We ran r2SCAN0 on BeSiF6 in Imm2, no. 44 and found that its net spin moment is 0.00 μB/atom.

We ran GGA-PBE on Cs3CuF6 in C2/m, no. 12 and found that its max. atomic moment is 1.10 Bohr magnetons, its magnetization is 0.00 T and its min(E_non-FM) − E_FM is -4 meV per magnetic atom.